Calculated properties

| compound | space group | theory | energy of formation [eV per atom] | measured |
|---|---|---|---|---|
| monoclinic InGa3O6 | Cm, monoclinic | r2SCAN+rVV10 | -1.99 | - |
| rocksalt yttrium nitride | Fm-3m, cubic | r2SCAN+rVV10 | -2.04 | formation enthalpy -71.5 kcal/mol (fcc, 298 K) |
| orthorhombic CaY2BeO5 | Pna21, orthorhombic | DFT-r2SCAN | -3.50 | - |
| HfTi5N5 | Cm | DFT-r2SCAN | -1.82 | - |